spinel iron thiochromite (No. 227), P = 2.5 GPa by GGA-PBEsol -> magnetization M 0.29 μB per atom; vs observed: FeCr2S4 (spinel, Fd-3m) at ambient pressure: saturation moment per atom = 0.214 μB